First-principles data

LaRhIn2 (Cmcm, no. 63), (001) facet, film 15.8 angstroms in thickness by HISS => computed band gap 0.00 eV
Sc3AsSe2 (C2/m) by HSE03 => computed band gap 0.00 eV